First-principles data

An added W atom (bonded to 6 O at 1.78 to 2.17 Å; 6.6 Å into the amorphous In3GaZn2O8 from the interface) at W on In's site with added H (charge +3; spin moment 1 μB; 7.0 Å into the amorphous In3GaZn2O8 from the interface) in a stack of amorphous Al2O3/amorphous In3GaZn2O8 heterostructure was studied in HSE (remark: one small model of the interface; includes a wider rearrangement of the stack), where its tungsten partial atomic charge (IAO scheme, ground state) equals 1.84 e.